DFT results

compound & space group & case & method & remark & result \\
\hline
α-B$_{6}$O & - & +1.6% uniaxial strain along [1-100] & r²SCAN+rVV10 & doubtful & hole effective mass (harmonic mean over directions) 0.500 m0 \\
La$_{2}$ScAlO$_{6}$ (lanthanum scandium aluminum oxide) & C2/m, #12 & +1.5% biaxial strain in the (100) plane & r²SCAN & - & hole effective mass (harmonic mean over directions) 1.519 m0; elastic strain energy 5.735 meV atom⁻¹; average in-plane normal stress (+ tensile, − compressive) 5.234 GPa \\
Sr$_{3}$HfZr$_{2}$O$_{9}$ (strontium hafnium zirconium oxide) & P4/mmm, #123 & +2% uniaxial strain along [001], other dimensions held & rev-vdW-DF2 & - & hole effective mass (harmonic mean over directions) 1.278 m0 \\
Pb$_{2}$HfTiO$_{6}$ (lead hafnium titanium oxide) & P4/mmm, #123 & - & mBJ & - & hole effective mass (harmonic mean over directions) 0.548 m0 \\
Ca$_{2}$TiSnO$_{6}$ (calcium titanium tin oxide) & P4/mmm, #123 & - & LDA & doubtful & hole effective mass (harmonic mean over directions) 1.062 m0 \\
Ag3CuS2 & Ibam & - & GGA-PBEsol & - & hole effective mass (harmonic mean over directions) 0.999 m0 \\
Ge5SiN8 & R-3m & -3.6% uniaxial strain along [1-100] & LDA & doubtful & hole effective mass (harmonic mean over directions) 0.803 m0 \\
Y3InN4 & I4/mmm & - & SCAN & doubtful & hole effective mass (harmonic mean over directions) 0.370 m0 \\
Y$_{3}$Sc$_{2}$InN$_{6}$ (yttrium scandium indium nitride) & P2/m, #10 & +1.5% uniaxial strain along [100], other dimensions held & GGA-PBE & - & hole effective mass (harmonic mean over directions) 0.487 m0; elastic strain energy 2.826 meV atom⁻¹; axial stress under uniaxial loading (tensile positive) 4.464 GPa \\
ordered Cd$_{0.25}$Zn$_{0.75}$O & Cm, #8 & - & GGA-PBE & - & hole effective mass (harmonic mean over directions) 0.232 m0 \\
ordered AlP$_{0.25}$As$_{0.75}$ & Pmm2, #25 & - & GGA-PBEsol & doubtful & hole effective mass (harmonic mean over directions) 0.277 m0 \\
K$_{2}$SnCl$_{6}$ (potassium tin chloride) & Fm$\bar{3}$m, #225 & at 1 GPa & GLLB-SC & doubtful & hole effective mass (harmonic mean over directions) 1.426 m0 \\
ordered InSe$_{0.5}$S$_{0.5}$ & - & 2D form & GGA-PBE & - & hole effective mass (harmonic mean over directions) 3.981 m0 \\
Mg4NPCl2 & I-4m2 & - & GGA-PBEsol & doubtful & hole effective mass (harmonic mean over directions) 0.832 m0 \\
HfSeS & P$\bar{3}$m1, #164 & +3% biaxial strain in the (0001) plane & LDA (VWN) & - & hole effective mass (harmonic mean over directions) 0.263 m0 \\
SnGe2SiO8 & Imm2 & - & GGA-PBEsol & - & hole effective mass (harmonic mean over directions) 1.352 m0; Hill shear modulus 128.1 GPa; Hill Young's modulus E$_{H}$ 323.7 GPa; maximum phonon frequency at Γ (simulation cell) 835.1 cm^-1; ΔE vs. Cmmm order 7.128 meV atom⁻¹ \\
La$_{2}$YAl$_{3}$O$_{9}$ (lanthanum yttrium aluminum oxide) & Cmmm, #65 & +2.4% biaxial strain in the (001) plane & optB88-vdW & - & hole effective mass (harmonic mean over directions) 0.879 m0 \\
ordered Hf$_{0.75}$Zr$_{0.25}$O$_{2}$ & P1, #1 & - & GGA-PBE & - & hole effective mass (harmonic mean over directions) 1.890 m0 \\
ScZnInO4 & R3m & - & PBE+U & - & hole effective mass (harmonic mean over directions) 0.729 m0 \\
K2CdF2I2 & P4/mmm & - & r²SCAN+rVV10 & - & hole effective mass (harmonic mean over directions) 0.823 m0 \\
BaSrZr$_{2}$O$_{6}$ (barium strontium zirconium oxide) & Imm2, #44 & -2% biaxial strain in the (010) plane & GGA-PBEsol & doubtful & hole effective mass (harmonic mean over directions) 2.299 m0 \\
HfPtS$_{4}$ (hafnium platinum sulfide) & P2/m, #10 & - & rev-vdW-DF2 & - & hole effective mass (harmonic mean over directions) 0.582 m0 \\
TiSiC2 & R3m & +1.6% uniaxial strain along [0001] & GGA-PBEsol & - & hole effective mass (harmonic mean over directions) 1.395 m0; elastic strain energy 2.992 meV atom⁻¹; axial stress under uniaxial loading (tensile positive) 5.197 GPa \\
Al$_{5}$Ga$_{2}$P$_{2}$As$_{5}$ & R3m, #160 & -3% uniaxial strain along [1-100] & GGA-PBE & - & hole effective mass (harmonic mean over directions) 0.208 m0; elastic strain energy 7.230 meV atom⁻¹; axial stress under uniaxial loading (tensile positive) -3.327 GPa \\
SiCN2H5BrCl2 & Pmm2 & at 0.5 GPa & rev-vdW-DF2 & - & hole effective mass (harmonic mean over directions) 0.223 m0 \\
CdHg$_{5}$Te$_{6}$ (cadmium mercury telluride) & C2, #5 & +3% biaxial strain in the (001) plane & GGA-PBE & - & hole effective mass (harmonic mean over directions) 0.663 m0; elastic strain energy 4.838 meV atom⁻¹; average in-plane normal stress (+ tensile, − compressive) 0.708 GPa \\
In2Ga2Se3Te & P3m1 & - & RPBE+D3 & - & hole effective mass (harmonic mean over directions) 0.128 m0 \\
In$_{5}$AlP$_{6}$ (indium aluminum phosphide) & P3m1, #156 & - & PBEsol+D3(BJ) & - & hole effective mass (harmonic mean over directions) 0.216 m0; Hill shear modulus 32.78 GPa; Hill Young's modulus E$_{H}$ 85.48 GPa; c$_{11}$ 119.0 GPa; c$_{12}$ 53.72 GPa \\
h-BN & P6$_{3}$/mmc, #194 & +2.4% biaxial strain in the (0001) plane, other dimensions held & LDA & doubtful & hole effective mass (harmonic mean over directions) 0.925 m0 \\
Li$_{2}$H$_{2}$OS & Pm, #6 & - & GGA-PBEsol & doubtful & hole effective mass (harmonic mean over directions) 0.737 m0 \\
InGaAl4N6 & #156 & - & GGA-PBE & - & hole effective mass (harmonic mean over directions) 0.771 m0 \\
CaHgOS & P63mc & - & LDA & - & hole effective mass (harmonic mean over directions) 0.349 m0; Hill shear modulus 19.29 GPa; Hill Young's modulus E$_{H}$ 53.33 GPa; c$_{11}$ 110.5 GPa; c$_{12}$ 61.94 GPa \\